Calculated properties

Q: What does DFT (r2SCAN) give for I on P's site in zinc-blende AlP (F-43m)?
A: The d_min(I–Al), q = +1 is 2.75 Å, the iodine displacement from the lattice site in the +1 charge state is 0.10 Å, the d_min(I–Al), q = 0 is 2.73 Å and the iodine displacement from the lattice site in the 0 charge state is 0.10 Å.